{"formula": "Eu2PbSnTe4", "sg": "P4/mmm", "xc": "r2SCAN+rVV10", "absolute local spin moment on Eu including SOC [Bohr magnetons]": 6.83}
{"formula": "Fr2S2V", "sg": "Ibam", "xc": "r2SCAN+rVV10", "electron effective mass mn* (density of states) [m_e]": 1.6, "conduction-band effective DOS at 300 K [cm^-3]": 5e+19, "energy distance to the next-lowest conduction band with the same spin orientation [eV]": 0.03, "mh* [m_e]": 6.6, "m*_DOS,h [m_e]": 9.8, "Nv at 300 K [cm^-3]": 7.7e+20}
{"formula": "MnCo2Pt9", "sg": "P4/mmm", "xc": "r²SCAN", "Vzz at the Mn nucleus [×10²¹ V/m²]": -0.20, "asymmetry parameter of the electric field gradient at Mn": 0.00, "magnitude of the Mn quadrupole coupling constant [MHz]": 1.56, "highest zero-field quadrupole resonance frequency of the Mn nuclei [MHz]": 0.469, "Vzz at the Co nucleus [×10²¹ V/m²]": 0.28, "asymmetry parameter of the electric field gradient at Co": 0.00}
{"formula": "C2KO6Rb2", "sg": "C2/m", "xc": "r²SCAN", "mean Rb Bader volume [Å3]": 26.2, "mean K Bader volume [Å3]": 19.4, "mean C Bader volume [Å3]": 3.2, "mean O Bader volume [Å3]": 17.6}
{"formula": "Ba2CuMnO14P4", "sg": "P1", "xc": "r2SCAN+U", "average spin moment per Cu atom including induced moments [Bohr magnetons]": 1, "average spin moment per Mn atom including induced moments [Bohr magnetons]": 5}
{"formula": "Au2Sb4Sr3Zn2", "sg": "P-3m1", "xc": "r2SCAN+rVV10", "imaginary part of the interband dielectric function at 0.5 eV": 8.6, "imaginary part of the interband dielectric function at 0.75 eV": 4.4, "imaginary part of the interband dielectric function at 1 eV": 3.9, "imaginary part of the interband dielectric function at 1.25 eV": 3.6, "imaginary part of the interband dielectric function at 1.5 eV": 3.7, "imaginary part of the interband dielectric function at 2 eV": 13}
{"formula": "LaNiAgSi2", "sg": "P4/nmm", "xc": "r²SCAN", "K0 [GPa]": 115}
{"formula": "PdRh5", "sg": "P4/mmm", "xc": "r²SCAN", "imaginary part of the interband dielectric function at 0.5 eV": 195, "imaginary part of the interband dielectric function at 0.75 eV": 89, "imaginary part of the interband dielectric function at 1 eV": 64, "imaginary part of the interband dielectric function at 1.25 eV": 52, "imaginary part of the interband dielectric function at 1.5 eV": 42, "imaginary part of the interband dielectric function at 2 eV": 26}
{"formula": "GeInY3", "sg": "Fmm2", "xc": "r²SCAN", "magnetic moment per atom [Bohr magnetons per atom]": 0.06}
{"formula": "Ag7Se", "sg": "Fm-3m", "xc": "r²SCAN", "density of states at the Fermi level [per eV per atom]": 0.22}
{"formula": "MnRu2Zn", "sg": "P4/mmm", "xc": "r²SCAN", "per-atom electron population of the occupied Mn(3d) states": 5.5, "centre of gravity of the occupied Mn 3d states with respect to the Fermi energy [eV]": -2.69, "per-atom electron population of the occupied Ru(4d) states": 7.5, "centre of gravity of the occupied Ru 4d states with respect to the Fermi energy [eV]": -2.34, "per-atom electron population of the occupied Zn(3d) states": 9.9, "centre of gravity of the occupied Zn 3d states with respect to the Fermi energy [eV]": -6.95}
{"formula": "Ga7PtSr2", "sg": "P-4m2", "xc": "r²SCAN", "calculated density [g cm⁻³]": 6.97}
{"formula": "Cs3NbOS3", "sg": "R3m", "xc": "r2SCAN+rVV10", "mean Cs Bader volume [Å3]": 37.8, "mean Nb Bader volume [Å3]": 14.0, "mean O Bader volume [Å3]": 18.4, "mean S Bader volume [Å3]": 38.1}
{"formula": "CaFeMnSi2", "sg": "I-4m2", "xc": "r²SCAN", "unscreened plasma frequency [eV]": 2.17, "root mean square (RMS) electron velocity on the Fermi surface [×10⁵ m/s]": 2.60, "λ × ρ0 [×10⁻¹⁶ Ω m²]": 28.3, "lowest Drude plasma frequency [eV]": 1.88, "ωp,max [eV]": 2.30, "electrical resistivity times electron mean free path (ρ·λ) for transport along the best axis [×10⁻¹⁶ Ω m²]": 25.2}
{"formula": "ScMgPd2Ga2", "sg": "P-3m1", "xc": "r²SCAN", "atomic volume [Å³ per atom]": 16.7}
{"formula": "AlNb4Ta5", "sg": "C2/m", "xc": "r²SCAN", "atomic volume [Å³ per atom]": 17.8}